Computed values

- ordered In0.5Ga0.5P0.5Sb0.5 [P3m1], P-site Si (Si(P)), on 1 of 9 sublattice sites: optB86b-vdW (remark: doubtful: it includes the strain energy of another functional's geometry) substitution energy E_sub 1.12 eV
- Nb2Co3Zn2 [R-3m], (10-11) surface plane, thickness t = 10.7 Å: r2SCAN+rVV10 net spin moment 0.21 μB/atom
- ReGaSi [P4/nmm]: HSE12 calculated maximum bandgap in the neighbourhood of the Fermi energy 0.907 eV, calculated energy gap between occupied and unoccupied states 0.907 eV
- CdAt2 [R-3m], sheet, 2 layers: rVV10 cleavage energy 0.31 J m⁻²
- TbSeO3Cl [Pnma]: HISS highest spin moment of any atom 5.885 μB
- Ta16AgAu [C2/m]: HSE N(E) within ~0.4 eV of EF 0.654 states/eV per atom
- K2CrOF5 [Cmcm]: TM highest spin moment of any atom 1.032 μB
- CaNiSi2 [Cmcm]: r²SCAN volume per atom 16.7 A^3/atom
- CuV2F12, F-site O (O(F)) (site 6 of 6) in a sheet, doped with 8.33% oxygen: GGA-PBEsol calculated energy gap between occupied and unoccupied states 0.612 eV
- MgCd3S2Te2 [Cm], (010) surface, 6.5 Å film: GGA-PBEsol electron affinity χ 3.77 eV
- Sr2Pt3Sn [R-3m], Sr-site K (K(Sr)), on 1 of 8 sublattice sites: r²SCAN substitution energy E_sub 1.31 eV
- Cs2SrCdAs2 [P-4m2], Ge substituting for As, 1 in 16: SevenNet-l3i5 (machine-learned potential) substitution energy E_sub 1.42 eV
- CsRbMgCrH6 [P3m1]: r²SCAN volume per atom 16.8 A^3/atom
- TaNb2Ge2 [P4/mbm], (100) surface plane, thickness t = 3.4 Å: HSE calculated band gap 0.00 eV
- Pt2Ni2Cu2Al9 [P-3m1], Al-site Ga (Ga(Al)) (next to 6 Ni), on 1 of 27 sublattice sites: r²SCAN lattice parameter along the a axis 4.138 Å, c-axis length 14.97 Å, mean dopant-site bond length (CN = 6) 2.493 Å, volumetric strain based on volume per atom 0.021 %
- Hf5S2Se6Te2 [P3m1], P substituting for Te (site 1 of 2), 1 in 6: LDA N(E) within ~0.4 eV of EF 0.185 states/eV per atom